Simulation summary

Calculations on a neutral C vacancy in hexagonal Sr2Y2CP2 (P-6m2) (28-atom cell) with PBEsol yield a mean outward shift of the defect site's first shell of neighbours of 0.144 Å and a largest shift of a host atom of 0.144 Å.
Calculations on a neutral O vacancy (4-fold site) in monoclinic hafnium(IV) oxide (24-atom cell) with PBE yield a mean outward shift of the defect site's first shell of neighbours of -0.004 Å and a largest shift of a host atom of 0.055 Å.
With PBE+D3(BJ), we obtain for a neutral Te vacancy (site 1 of 6) in BaZrTe6 (Amm2) (32-atom cell) a mean outward shift of the defect site's first shell of neighbours of -0.122 Å and a largest shift of a host atom of 0.283 Å.
Calculations on a neutral Ru-on-Al antisite in Ru3Cu3Al2 (R-3m) (32-atom cell) with LDA (remark: doubtful: the result may have an error that comes from the set-up or the analysis) yield a mean outward shift of the defect site's first shell of neighbours of 0.004 Å.
Calculations on neutral antisite As on the In sublattice in trigonal InGaAlAs3 (P3m1) (24-atom cell) with PBEsol yield a mean outward shift of the defect site's first shell of neighbours of 0.006 Å and a largest shift of a host atom of 0.077 Å.
Calculations on a neutral Si vacancy in chalcopyrite BeSiAs2 (32-atom cell) with r2SCAN (remark: doubtful: the cell, or its vacuum, may be too small for this result) yield a mean outward shift of the defect site's first shell of neighbours of 0.543 Å and a largest shift of a host atom of 0.563 Å.
With r2SCAN, we obtain for a neutral Zr vacancy (site 1 of 4) in monoclinic ordered Hf0.125Zr0.875N (C2/m) (32-atom cell) a mean outward shift of the defect site's first shell of neighbours of 0.096 Å and a largest shift of a host atom of 0.142 Å.
With r2SCAN, we obtain for a neutral O vacancy (site 2 of 2) in monoclinic Li3Al2GaO6 (C2/m) (48-atom cell) a mean outward shift of the defect site's first shell of neighbours of 0.014 Å and a largest shift of a host atom of 0.396 Å.
With r2SCAN, we obtain for a neutral Sb vacancy (site 2 of 3) in tetragonal La2MnSb4 (P-4m2) (28-atom cell) a mean outward shift of the defect site's first shell of neighbours of -0.016 Å and a largest shift of a host atom of 0.059 Å.
Calculations on a neutral Al vacancy in cubic Laves phase yttrium dialuminide (24-atom cell) with PBEsol yield a mean outward shift of the defect site's first shell of neighbours of -0.035 Å and a largest shift of a host atom of 0.039 Å.
Calculations on a neutral Ti vacancy in cubic strontium titanium trioxide (Pm-3m) (40-atom cell) with PBEsol yield a mean outward shift of the defect site's first shell of neighbours of 0.079 Å and a largest shift of a host atom of 0.124 Å.
Calculations on a neutral Zr vacancy in tetragonal ZrCuSiP (P4/nmm) (32-atom cell) with PBEsol yield a mean outward shift of the defect site's first shell of neighbours of -0.040 Å and a largest shift of a host atom of 0.068 Å.
With PBEsol, we obtain for a neutral N vacancy (site 3 of 4) in monoclinic Zr2Nb3CN4 (Cm) (30-atom cell) a mean outward shift of the defect site's first shell of neighbours of 0.050 Å and a largest shift of a host atom of 0.112 Å.
With PBE, we obtain for a neutral O vacancy (6-fold site) in tetragonal Sr2ScVO6 (I4/m) (30-atom cell) a mean outward shift of the defect site's first shell of neighbours of 0.200 Å and a largest shift of a host atom of 0.449 Å.
With PBEsol, we obtain for a neutral Mg-on-Zn antisite (site 2 of 2) in Mg2Zn3O5 (Imm2) (30-atom cell) a mean outward shift of the defect site's first shell of neighbours of -0.009 Å and a largest shift of a host atom of 0.013 Å.
Calculations on a neutral O vacancy (site 2 of 4) in SnSiO4 (P21) (24-atom cell) with r2SCAN (remark: doubtful: the result may have an error that comes from the set-up or the analysis) yield a mean outward shift of the defect site's first shell of neighbours of -0.178 Å.
With LDA, we obtain for neutral antisite Si on the Ge sublattice in tetragonal ordered W0.5Mo0.5Ge0.5Si1.5 (P4mm) (24-atom cell) a mean outward shift of the defect site's first shell of neighbours of -0.021 Å and a largest shift of a host atom of 0.027 Å.
With PBEsol, we obtain for neutral antisite Cu on the Al sublattice (site 3 of 3) in monoclinic CuAl6 (C2/m) (35-atom cell) a mean outward shift of the defect site's first shell of neighbours of -0.043 Å and a largest shift of a host atom of 0.154 Å.
With PBE, we obtain for a neutral Li vacancy in tetragonal LiCu3 (I4/mmm) (32-atom cell) a mean outward shift of the defect site's first shell of neighbours of -0.042 Å and a largest shift of a host atom of 0.043 Å.
With r2SCAN, we obtain for a neutral O vacancy (site 2 of 4) in SnGeSi2O8 (C2) (24-atom cell) a mean outward shift of the defect site's first shell of neighbours of -0.292 Å and a largest shift of a host atom of 0.470 Å.
With PBEsol, we obtain for neutral antisite Si on the Mn sublattice in orthorhombic dilithium manganese silicate (Fmm2) (32-atom cell) a mean outward shift of the defect site's first shell of neighbours of -0.208 Å and a largest shift of a host atom of 0.354 Å.
Calculations on a neutral S vacancy (next to 3 Cr and 1 Cu) in CuAlCr4S8 (F-43m) (28-atom cell) with PBE yield a mean outward shift of the defect site's first shell of neighbours of 0.207 Å and a largest shift of a host atom of 0.528 Å.
With PBE, we obtain for a neutral O vacancy in tetragonal Ba2CuO2Te (P4/mmm) (24-atom cell) a mean outward shift of the defect site's first shell of neighbours of 0.033 Å and a largest shift of a host atom of 0.215 Å.
Calculations on a neutral Mn vacancy in half-Heusler MnPtSb (24-atom cell) with PBE yield a mean outward shift of the defect site's first shell of neighbours of 0.073 Å and a largest shift of a host atom of 0.073 Å.